Calculations on ZrAuAl5 (No. 123) with MS2 yield a DOS within ~0.2 eV of E_F of 0.430 states/eV per atom.
With PET-MAD-S 1.6 (machine-learned potential), we obtain for AgCu5 (No. 123) (at 20 GPa) an average volume per atom of 11 Å^3/atom.
With r²SCAN, we obtain for In3AlPAs3 (P3m1) a calculated band-gap energy of 0.7 eV.
Calculations on MnCo4Ga3 (No. 166) (-1.2% biaxial strain parallel to (0001)) with LDA yield a magnetization M of 0.6 μ_B/atom.
With r²SCAN, we obtain for LaCuSnS3 (No. 11) (remark: doubtful: it relaxed to a cell whose proportions differ from the given one's by over 8%) a formation enthalpy of -1.2 eV per atom.
Calculations on RbTlSe (R3m) (on the lattice of RbTlS) with LDA yield a calculated E_g^dir of 1.433 eV.
With HSEsol, we obtain for W2SnP (No. 99) an elastic stiffness constant C13 of 124.4 GPa, an elastic stiffness constant C33 of 285.4 GPa, an elastic stiffness constant C44 of 138.9 GPa, a Poisson's ratio (Hill) of 0.226, a longitudinal wave speed c_L in a polycrystal of 5.229 km s⁻¹ and a transverse elastic wave velocity in the polycrystal of 3.111 km s⁻¹.
Calculations on Na2LaBiTe2S2 (No. 10) with GGA-PBEsol yield an average volume per atom of 29 Å^3/atom.
Calculations on ZrSi2 (No. 63) (at 9 GPa) with HSE yield a calculated band-gap energy of 0.0 eV. Measurements on ZrSi2 (Cmcm) at ambient pressure find a band gap of 0 eV (metallic, no gap).
With GGA-PBEsol, we obtain for TaWN2 (P-6) a calculated band-gap energy of 0.0 eV.
With TM, we obtain for TaSiCSn (No. 160) a calculated band-gap energy of 0.0 eV.
With GGA-PBEsol, we obtain for Li3Ga (No. 225) (-3.6% biaxial (110) strain at constant perpendicular cell length) a lowest optical phonon frequency at Γ (imaginary shown as negative) of 219.8 1/cm.